First-principles data

DFT-PBEsol gives NaLiS2 in I-4m2 an energy of mixing from LiS and NaS in the I4/mmm structure of 55.32 meV/atom. DFT-HSE06 predicts that iridium-site titanium in cubic K<sub>2</sub>NaIrH<sub>6</sub> in Fm-3m (1 in 4) (remark: doubtful: it includes the strain energy of another functional's geometry) has a substitution energy of 1.7 eV.